Computed values

We ran DFT (PBEsol) on a neutral Al antisite on the Ti site (AlTi) in rhombohedral TiAl$_3$ (#166) (titanium-rich, 36 atoms/cell) and found that its E$_f$ is -0.01 eV.

We ran DFT (PBEsol) on a neutral Zn antisite on the La site (ZnLa) (site 1 of 2) in orthorhombic La$_3$ZnO$_6$ (#36) (40-atom host supercell) and found that its density of electronic states g(E) within roughly 0.4 eV on either side of the Fermi level is 0.956 states/eV per atom.

We ran r²SCAN+D3(BJ)+SOC on orthorhombic ordered AlP$_{0.2}$As$_{0.2}$Sb$_{0.6}$ (#44) (remark: doubtful: it includes the strain energy of another functional's geometry) and found that its formation enthalpy is -0.35 eV per atom.

We ran HSE06 hybrid DFT on a neutral In vacancy (VIn) (site 2 of 3) in tetragonal Ca$_2$RhIn$_8$ (#123) (33-site supercell, all Δμ = 0 relative to the elemental phases) (remark: doubtful: it includes the strain energy of another functional's geometry) and found that its E$_f$ is 0.97 eV.

We ran HSE06 hybrid DFT on a neutral Ni vacancy (VNi) (12-fold site) in hexagonal BaNi$_3$Ge$_2$ (#194) (36-site supercell, all Δμ = 0 relative to the elemental phases) (remark: doubtful: it includes the strain energy of another functional's geometry) and found that its E$_f$ is 0.83 eV.

When a neutral Sc-on-Ru antisite in Sc3RuAl2 (P4/mmm) (24-atom cell, from the pure elements) is calculated with WC (remark: doubtful: it includes the strain energy of another functional's geometry), the E$_f$ is 2.21 eV.

When the (110) facet of tetragonal Fe$_4$Pt$_3$Ni (#123) (3.8 Å thick layer) is calculated with DFT-LDA, the work function Φ is 4.98 eV.

We ran PET-MAD-S 1.6 (machine-learned potential) on triclinic KSn$_2$Se$_2$S$_2$ (#1) and found that its isotropic shear modulus μ (Hill approximation) is 8.36 GPa, its polycrystalline Young's modulus (Hill) is 21.65 GPa, its highest Gamma-point phonon wavenumber of the calculated cell is 357.6 cm-1, its energy relative to the composition-weighted average of KSn$_2$Se$_4$ and KSn$_2$S$_4$ in their Cm forms is 2.23 meV atom⁻¹, its ν (Hill average) is 0.296 and its longitudinal acoustic velocity (polycrystalline average) is 2.772 km s⁻¹.